{"formula": "triclinic Hf20KHTe8", "sg": "P1", "xc": "r2SCAN+rVV10", "volume [Å³/atom]": 24.3}